According to r2SCAN, cubic perovskite SrTaO3 [Pm-3m] has an oxygen p-band centre (occupied states only) of -6.90 eV.
At the r2SCAN level, Al3Nb6O11 [P-3m1] shows an oxygen p-band centre (occupied states only) of -7.39 eV.
According to r2SCAN, Nb7Si2O11 [P-3m1] has an oxygen p-band centre (occupied states only) of -7.36 eV.
At the r2SCAN level, Th2Ta3O11 [Cm] shows an oxygen p-band centre (occupied states only) of -6.42 eV.